Computed values

Calculations on a Rh cluster of 3 atoms on the Si(111) surface, each top Si site bearing a single CH₃ (lowest form found, unreacted with the surface) with rev-vdW-DF2 (remark: the same calculation in r2SCAN+rVV10 missed its lab check; may include a change of the surface itself) yield a formation energy per atom relative to the bulk metal of 3.28 eV and a binding energy per atom relative to free atoms (positive = bound) of 2.83 eV.